- C6Br6 in P21/c, +1.5% biaxial strain in the (100) plane, other dimensions held: N12 electron effective mass m* 0.67 m₀